First-principles data

formula  symmetry  system  method  remark  result
monoclinic NbBiO4  C2/c  -  r²SCAN  has imaginary modes  minimum phonon frequency (negative if imaginary) -173 1/cm; phonon cut-off frequency ν_max 870 1/cm
K7CaGd2B15O30  R32  -  r²SCAN  has imaginary modes; without LO-TO splitting  highest phonon wavenumber at q = 0 (without LO–TO splitting) 1528 1/cm
α-Al2SrO4  -  electrons in the conduction band  HSE06 + SOC  -  900 K Seebeck coefficient when doped to 1e+18 carriers per cubic centimeter -528 uV/K; 900 K Seebeck coefficient when doped to 1e+19 carriers per cubic centimeter -331 uV/K; 900 K Seebeck coefficient when doped to 1e+20 carriers per cubic centimeter -150 uV/K
LiAg3Ru2O6  C2/m  at 600 K  r²SCAN  -  cubic anharmonic force as a percentage of the harmonic force at classical thermal displacements 25; 4ph percentage of the scattering rate of heat-carrying modes 21; percentage contribution of tunneling to thermal conductivity 9
trigonal AlSiP  P3m1  -  r²SCAN  -  1D u_rms(Al) at 298 K 0.084 Å; 1D u_rms(Si) at 298 K 0.078 Å; 1D u_rms(P) at 298 K 0.079 Å
orthorhombic K3MoOS4H  Pmn21  -  r²SCAN+rVV10 and r²SCAN  -  largest thickness-shear coupling k² 0.9 %; maximum effective transverse piezoelectric coefficient e_31,f 0.10 C/m2; energy-harvesting figure of merit FOM_max 0.21 GPa
C9H7NaO7  P-1  electrons  HSE06 + SOC  The electrons are so heavy that they may hop rather than move in bands, which the calculation assumes  600 K Seebeck coefficient when doped to 1e+18 carriers per cubic centimeter -751 uV/K; 600 K Seebeck coefficient when doped to 1e+19 carriers per cubic centimeter -553 uV/K; 600 K Seebeck coefficient when doped to 1e+20 carriers per cubic centimeter -353 uV/K; 600 K Seebeck coefficient when doped to 1e+21 carriers per cubic centimeter -146 uV/K
rhombohedral TiSc2CaO6  R3  -  r²SCAN  -  static dielectric constant κ 21
hexagonal HfNi2Sb  P63/mmc  -  r²SCAN  -  plasma energy ħω_p along a 3.9 eV; ħω_p,c 2.0 eV
triclinic NbSbF10  P-1  -  r²SCAN and r²SCAN+rVV10  -  ε_∞ 2.16; ionic dielectric constant 3.39; index of refraction 1.47; birefringence 0.017; optical reflectivity at photon energies below E_g 0.036; electronic polarisability 11.4 Å³ per formula unit
gamma-Mg2GeO4  -  hole-type charge carriers  HSE06 + SOC  -  300 K Seebeck coefficient when doped to 1e+18 carriers per cubic centimeter 739 uV/K; 300 K Seebeck coefficient when doped to 1e+19 carriers per cubic centimeter 541 uV/K; 300 K Seebeck coefficient when doped to 1e+20 carriers per cubic centimeter 345 uV/K; 300 K Seebeck coefficient when doped to 1e+21 carriers per cubic centimeter 164 uV/K
orthorhombic ZrCr2O8  Pmn21  -  r²SCAN  -  elastic modulus c44 52.4 GPa; elastic modulus c55 19.9 GPa; elastic modulus c66 8.3 GPa
Pd3Si  Pnma  -  r²SCAN  -  ħω_max 49 meV
orthorhombic CaGeS2  Pmc21  -  r²SCAN  -  vibrational free energy F_vib at T = 50 K 34 meV atom⁻¹; vibrational free energy F_vib at T = 100 K 31 meV atom⁻¹; vibrational free energy F_vib at T = 200 K 14 meV atom⁻¹; vibrational free energy F_vib at T = 298 K -14 meV atom⁻¹; vibrational free energy F_vib at T = 600 K -141 meV atom⁻¹; vibrational free energy F_vib at T = 1000 K -369 meV atom⁻¹
Mg2Ga2Se5  P-3m1  -  r²SCAN + SOC  The undoped crystal's own electrons and holes change the coefficient by 10 μV/K or more up to 10¹⁸ per cm³ at 900 K, and the second set's often at heavier doping and lower temperature too. Those values hang on the gap, and on giving electrons and holes the same relaxation time. r2SCAN usually makes a gap too narrow. HSE06 gives these bands a gap of 1.24 eV  Seebeck coefficient S of the undoped material at 600 K -578 uV/K; Seebeck coefficient S of the undoped material at 900 K -403 uV/K
cubic AuBa2Sb  Fm-3m  -  r²SCAN+rVV10  -  1D u_rms(Ba) at 298 K 0.122 Å; 1D u_rms(Au) at 298 K 0.179 Å; 1D u_rms(Sb) at 298 K 0.113 Å